Simulation summary

Q: What does r2SCAN+rVV10 give for CdGaNO (space group Pca21)?
A: The calculated largest energy gap near the Fermi level is 0.852 eV and the calculated E_LUMO − E_HOMO is 0.852 eV.

Task: estimate the LDA result for Pt substituting for In in In2Si2O7 (space group C2/m) (1 in 6).
Answer: M_tot per cell 1 μ_B and largest atomic spin magnetic moment 0.615 μ_B

Q: What does r2SCAN give for a neutral vanadium vacancy in SbSiV (space group P4/nmm) (24-site supercell)?
A: The DOS within ~0.4 eV of EF is 0.344 states/eV per atom.

Q: What does GAM give for the (101) surface plane of AgCa5 (space group P4/mmm) (11.0 Å thick film) (remark: doubtful: it includes the strain energy of another functional's geometry)?
A: The surface formation energy is 0.85 J/m^2.

Task: estimate the PBEsol result for the (100) surface plane of CoFeSn4 (space group I422) (12.6 Å thick film).
Answer: net magnetization 0.31 μB per atom

Q: What does HSE06 give for a neutral H interstitial in K2Sb2SeTe3 (space group P1) (32-site supercell)?
A: The calculated largest energy gap near the Fermi level is 1.123 eV and the calculated E_LUMO − E_HOMO is 0.000 eV.

Q: What does optB88-vdW give for HSSeV (space group Pm)?
A: The energy relative to the composition-weighted average of VSe2H and VS2H in their R3m forms is 0.867 meV/atom.

Task: estimate the HISS result for a Zr substitutional on Ga in MAX-phase CGaV2 (on 1 of 8 sublattice sites).
Answer: DOS within ~0.4 eV of EF 0.371 states/eV per atom

Task: estimate the HISS result for FeNi6Pd2 (space group C2/m).
Answer: DOS within ~0.2 eV of EF 0.280 states/eV per atom, spin polarization near the Fermi level -28.62 % and largest atomic spin magnetic moment 3.491 μ_B

Q: What does SOGGA give for the (001) surface plane of Ni7Zr2 (space group C2/m) (17.9 Å thick film)?
A: The calculated E_gap is 0.00 eV.

Q: What does HSE06 give for a neutral In vacancy (site 3 of 3) in In6Pd6Sr (space group C2/m) (26-site supercell)?
A: The DOS within ~0.4 eV of EF is 0.404 states/eV per atom.

Q: What does HSE06 give for a (001) film of Pt3AgCu8 (about 13 Å thick ({111} on the underlying cubic axes)) (remark: doubtful)?
A: The DOS within ~0.2 eV of EF is 0.236 states/eV per atom.

Q: What does HISS give for a neutral O vacancy (3-fold site) in InMo2O8Rb (space group P-3m1) (36-site supercell)?
A: The calculated largest energy gap near the Fermi level is 4.173 eV and the calculated E_LUMO − E_HOMO is 4.173 eV.

Task: estimate the PBEsol result for BaCu2Sb2 (space group P4/nmm).
Answer: volume 22.7 Å³ per atom

Task: estimate the AK13 result for AgAl2In3Se8 (space group P-4).
Answer: electron band mass 0.41 m₀

Q: What does HSE06 give for the (10-10) surface plane of O8SiSrV2 (space group P-3) (4.6 Å thick film)?
A: The mean nearest-neighbour (NN) spacing is 1.772 Å, the film thickness measured between the outermost atomic centers is 3.020 Å and the shortest interatomic distance is 1.603 Å.

Q: What does HSE06 give for CaF6LaNa (space group P3)?
A: The calculated largest energy gap near the Fermi level is 9.554 eV and the calculated E_LUMO − E_HOMO is 9.554 eV.

Task: estimate the r2SCAN result for Al5Co6Ta (space group Cmmm) (remark: doubtful; without LO-TO splitting).
Answer: ω_max(Γ) 393 cm⁻¹

Task: estimate the PBEsol result for SrMgPd4Sn2 (space group R-3m).
Answer: ΔEf -0.68 eV atom⁻¹

Q: What does LDA give for a (010)-cut slab of Al2Ga3NP4 (approximately 8 Å thick, indexed in the unit cell of the ordered structure)?
A: The EA is 4.27 eV.

Q: What does vdW-DF-cx give for a (110)-cut slab of RuV (roughly 13 angstroms thick)?
A: The DOS within ~0.2 eV of EF is 1.353 states/eV per atom.

Task: estimate the HSE06 result for a Ca substitutional on Sr in Al6Au3Sr2 (space group P31m) (on 1 of 6 sublattice sites).
Answer: ΔE_sub -0.09 eV

Q: What does HSEsol give for the (10-10) surface of MgAgCl3 (space group P-31m) (22.7 Å film)?
A: The calculated E_gap is 4.44 eV.

Task: estimate the MS0 result for a Pb substitutional on La in low-temperature orthorhombic La2NiO4 (doped with 25% lead).
Answer: DOS within ~0.4 eV of EF 0.075 states/eV per atom, spin polarization near the Fermi level 99.54 %, M_tot per cell 3 μ_B and largest atomic spin magnetic moment 1.386 μ_B

Q: What does rVV10 give for a neutral Zr interstitial in S10Ti4Zr (space group P-3m1) (45-atom supercell, elemental reference states) (remark: doubtful: the cell, or its vacuum, may be too small for this result)?
A: The formation energy E_f is -2.75 eV.

Q: What does r2SCAN+D3(BJ)-ATM give for As substituting for N (site 2 of 3) in In4N3P (space group Pm) (1 in 12)?
A: The ΔE_sub is 0.41 eV.

Task: estimate the PBEsol result for the (110) surface of Mg5Rh4In (space group P4/mmm) (6.6 Å film).
Answer: surface formation energy 1.51 J/m^2

Task: estimate the PBEsol result for the (010) surface plane of Ca3Cu4Si2 (space group C2/m) (8.0 Å thick film).
Answer: DOS within ~0.2 eV of EF 0.486 states/eV per atom

Q: What does PBEsol give for the (100) surface of IrRhNi2 (space group I-4m2) (3.6 Å film)?
A: The surface formation energy is 2.80 J/m^2.

Q: What does MACE-MPA-0+D3(BJ) (machine-learned potential) give for a neutral Cd vacancy (site 1 of 3) in Cd5Se5TeZn (space group P3) (36-atom supercell, elemental reference states)?
A: The formation energy E_f is 1.70 eV.

Q: What does HSE06 give for a neutral O vacancy (next to 2 Sn) in AlBa3O9Sn2 (space group P-3m1) (30-atom supercell, elemental reference states) (remark: doubtful: it includes the strain energy of another functional's geometry)?
A: The formation energy E_f is -0.78 eV.

Q: What does TM give for C2HfNZr2 (space group P3m1)?
A: The DOS within ~0.4 eV of EF is 0.177 states/eV per atom.